Simulation summary

With r²SCAN+rVV10, we obtain for an isolated slab with 6 metal-atom layers built from bulk P21/c HfO$_2$ in the (100) orientation (at -1.5% biaxial strain, bare) (remark: not checked against measurements) a ⟨d$_{bond}$⟩ in cation layer 1 from the surface (both faces averaged) of 2.071 Å, a ⟨d$_{bond}$⟩ in cation layer 2 from the surface (both faces averaged) of 2.112 Å and a ⟨d$_{bond}$⟩ in cation layer 3 from the surface (both faces averaged) of 2.116 Å.

With r²SCAN+rVV10, we obtain for an isolated slab with 5 metal-atom layers built from bulk P21/c Hf$_{0.5}$Zr$_{0.5}$O$_2$ in the (111) orientation (Hf and Zr in alternate planes, bare) (remark: not checked against measurements) a ⟨d$_{bond}$⟩ in cation layer 1 from the surface (both faces averaged) of 2.107 Å, a ⟨d$_{bond}$⟩ in cation layer 2 from the surface (both faces averaged) of 2.130 Å and a ⟨d$_{bond}$⟩ in cation layer 3 from the surface (both faces averaged) of 2.131 Å.

Calculations on an isolated slab with 8 metal-atom layers built from bulk antipolar Pbca ZrO$_2$ in the (210) orientation (indexed on a 10.1 × 5.3 × 5.1 Å cell, bare) with r²SCAN+rVV10 (remark: not checked against measurements) yield a ⟨d$_{bond}$⟩ in cation layer 1 from the surface (both faces averaged) of 2.076 Å, a ⟨d$_{bond}$⟩ in cation layer 2 from the surface (both faces averaged) of 2.146 Å, a ⟨d$_{bond}$⟩ in cation layer 3 from the surface (both faces averaged) of 2.146 Å and a ⟨d$_{bond}$⟩ in cation layer 4 from the surface (both faces averaged) of 2.150 Å.